Computed values

When Hf(cyclo[CCHCHCHCH])Cp adsorbed on Si-terminated HfSi(210) (axes b < c < a) is calculated with rev-vdW-DF2, the net Bader charge on the adsorbate is -0.57 e, the work function change on adsorption (one adsorbate per 2.14 nm²) is -0.74 eV and the highest harmonic wavenumber of the adsorbate is 3163 cm-1. When adsorbed CH3 on the aluminum-terminated (110) surface of Al3Ta already bearing 2.9 C2H5 per square nanometer (1.4 nm² cell) is calculated with RPBE//rev-vdW-DF2 (remark: the same calculation in rev-vdW-DF2 missed its lab check on clean surfaces), the adsorption energy (negative if bound) is -1.58 eV and the change in adsorption energy from the clean surface (positive if weaker) is 0.21 eV. We ran HSE06 on vanadium (V, which isn't a vacancy) on Si's site next to a vacancy of Si in 4H-SiC in P63mc (4H polytype, charge -1, spin 1, on the hexagonal site of Si and the quasi-cubic site of Si, about Cs symmetry, nucleus: Si with 4 C at 1.83 to 1.90 Å, 3.7 Å from the atom with the most spin, mean of 2 alike) (remark: the isotropic part lacks core polarization) and found that its principal ²⁹Si hyperfine value (smallest in size) is 11.8 MHz, its principal ²⁹Si hyperfine value (middle in size) is 11.9 MHz and its principal ²⁹Si hyperfine value (largest in size) is 12.2 MHz. When the reaction MoHCp(CO)3* + O* → MoHCp(CO)2* + CO2* on Mo(110) precovered with 11.4 O per nm² (1.75 nm² cell) is calculated with harmonic transition-state theory on optB88-vdW//rev-vdW-DF2 (remark: the same calculation in rev-vdW-DF2 missed its lab check on clean surfaces' barriers; a bond is so stretched that an adsorbate may be little more than its pieces; it may split as it lands; the layer rearranges into a lower form than its reference; the layer has a lower arrangement that the search missed; the barrier may be far too high, as the path may not begin at the reactant's lowest pose; the layer rearranges into a higher form than its reference, and a lower one may exist; may be too fast, as any rise to the separated fragments isn't counted), the log10 of the forward rate constant in s⁻¹ (200 °C, per site at unit coverages) is -15.2, the log10 of the forward rate constant in s⁻¹ (300 °C, per site at unit coverages) is -10.2 and the log10 of the forward rate constant in s⁻¹ (400 °C, per site at unit coverages) is -6.8. When the reaction Ti* + 4 F* + 4 HCOOH(g) → Ti vacancy + Ti(HCOO)4(g) + 4 HF(g) at a top Ti atom (originally bonded to 4 O and 2 F) on anatase TiO2(101) covered with 10.3 F per nm² (1.16 nm² cell) is calculated with r²SCAN+rVV10 (remark: this method missed its lab check on which materials etch), the overall reaction energy per atom removed is 5.10 eV. When the decomposition of Ni(PF3)4* to Ni(PF3)3* + PF3* on H-covered Ni/Si-terminated NiSi(111) at 2.6 H/nm² (1.54 nm² cell) is calculated with rev-vdW-DF2, the Ni-P distance in the transition state (breaking bond) is 3.26 Å, the magnitude of the transition state's imaginary frequency (rigid slab) is 44 cm-1, the net Bader charge on the adsorbate in the transition state is -0.15 e and the zero-point correction to the forward barrier is -0.06 eV. When an O atom (bonded to 4 Zn at 1.94 to 1.96 Å) in gallium zinc oxide (amorphous, 1 Ga per 5 Zn) (defect-free, quenched sample 6) is calculated with r²SCAN with semicore states (remark: such values missed their lab check; a learned potential made the glass), the quadrupole coupling C_Q of ¹⁷O is -1.72 MHz. We ran rev-vdW-DF2 on gaseous Ga2(C4H7O3)2(Me)4 (C4H7O3 has SMILES COC(=O)C(C)[O-]) (from the crystal with space group P21, 2 formula units per primitive cell) and found that its dipole moment is 2.08 D, its lowest harmonic wavenumber is 22 cm-1, its mean Ga-O bond length is 2.026 Å and its mean Ga-C bond length is 1.968 Å. We ran HSE06+D3(BJ) on tungsten on the hafnium site near the a-HfO2/1L-WSe2 interface (5.9 Å into the amorphous HfO2 from interface 1, at a site bonded to 7 O) (remark: one site in one model; this method missed its lab check) and found that its vertical level above valence band of monolayer WSe2 (charge +2 to +1) is 1.27 eV, its relaxation energy after the vertical transition (charge +2 to +1) is 0.99 eV and its mass-weighted displacement ΔQ between the charge states (+2/+1) is 3.1 amu^½ Å. When the Cl_O–Ta_Zr pair in monoclinic zirconium(IV) oxide in P2_1/c, monoclinic (charge +1, spin 1/2, on the O site with 3 Zr at a mean 2.09 Å, about C1 symmetry, nucleus: Zr with 7 O at 2.04 to 2.25 Å, 3.34 Å from the atom with the most spin) is calculated with HSE06 (remark: hardly checked against measurements for such a metal; the isotropic part is numerically unsure by about 3 MHz; the isotropic part lacks core polarization), the principal ⁹¹Zr hyperfine value (smallest in size) is -12.5 MHz, the principal ⁹¹Zr hyperfine value (middle in size) is -14.0 MHz and the principal ⁹¹Zr hyperfine value (largest in size) is -14.3 MHz. We ran PBEsol on Cr at the (10-11)[1-210] symmetric tilt grain boundary in hcp Ru (one solute atom per 0.66 nm²) (remark: only its sign in r2SCAN was checked against measurements) and found that its Rice-Wang change in the work of separation per solute atom (negative if embrittling) (solute at its most stable site on either fracture surface) is 0.51 eV. We ran HSE06 on the V_In–H_i pair in zincblende indium monophosphide (charge -1, spin 1/2, about Cs symmetry, nucleus: P with 3 In at 2.51 to 2.53 Å, 4.04 Å from the atom with the most spin, mean of 2 alike) (remark: the isotropic part lacks core polarization) and found that its principal ³¹P hyperfine value (smallest in size) is 50.2 MHz, its principal ³¹P hyperfine value (middle in size) is 50.7 MHz and its principal ³¹P hyperfine value (largest in size) is 69.8 MHz.